First-principles data

LiAgCrO4 (I-4), uniaxially strained by +3.6% along [001] | WC | strain energy 1.367 meV atom⁻¹ | longitudinal stress in uniaxial tension (+) or compression (−) 0.877 GPa | median of the optical transition energies 5.116 eV
LaY5As6 (C2/m), (010) in-plane biaxial strain of -2% | PET-MAD-S 1.6 (machine-learned potential) | strain energy 10.10 meV atom⁻¹ | ⟨σ∥⟩ (tension positive) -3.326 GPa
silicon monotelluride (SiTe) (C2), +1% strain along the [100] axis, no transverse cell relaxation | r2SCAN+D3(BJ) | strain energy 0.319 meV atom⁻¹ | longitudinal stress in uniaxial tension (+) or compression (−) 0.328 GPa
Co7Ag (Fmm2), +3% biaxial strain in the (001) plane, other dimensions held | EAM (force field) | strain energy 23.48 meV atom⁻¹ | ⟨σ∥⟩ (tension positive) 9.689 GPa
iridium monosilicide (IrSi) (P21/c), (001) in-plane biaxial strain of +1.2% | PET-OMat-S (machine-learned potential) | strain energy 3.911 meV atom⁻¹ | ⟨σ∥⟩ (tension positive) 3.646 GPa
beta-cristobalite silicon(IV) oxide (I-42d), sheared by +2.25% between the [100] and [001] axes | Vashishta (force field) | strain energy 0.442 meV atom⁻¹ | shearing stress (τ) 0.405 GPa
manganese tetraboride (MnB4) (Pnnm), (100) in-plane biaxial strain of +3% | DFT (PBEsol) (remark: doubtful) | strain energy 27.33 meV atom⁻¹
Zn3SeTe2 (C222), +0.75% biaxial strain in the (001) plane | DFT (PBEsol) | strain energy 0.545 meV atom⁻¹ | ⟨σ∥⟩ (tension positive) 0.687 GPa